## intermetallic TaRh2Al [P4/mmm]
DFT (r2SCAN) results
volume per atom: 14 Å^3/atom

## hafnium zirconium tantalum selenide HfZrTaSe6 [R3]
HSE12s results
calculated band gap E_g: 0.0 eV

## intermetallic TiCo7 [P-6m2]
DFT (PBEsol) results
remark: doubtful; without LO-TO splitting
highest optical phonon frequency at Γ: 306 cm^-1

## gold copper bromide AuCuBr6 [R-3], (0001) biaxial strain, ε = -1%
DFT (r2SCAN) results
cell parameter a: 6.511 Å
c: 17.40 Å
ρ_calc: 5.769 g/cm3
mean distance to the closest neighbouring atom: 2.540 Å
shortest Au–X distance (X in the first shell): 2.572 Å
maximum first-shell Au–neighbour separation r_max: 2.572 Å